Formula  Case  Method  Bond length I-Hf [Å]  Shortest bond length I-Co (to the surface) [Å]  Longest bond length I-Co (to the surface) [Å]  Height above the adsorbate-free surface's top heavy atom [Å]
bare Co(0001)  I atom (bonded to Hf, and to 2 Co of the surface; one of 3 alike) of intact adsorbed HfI4, coverage 1.19 per nm²  r²SCAN+rVV10  2.94  2.79  2.80  2.6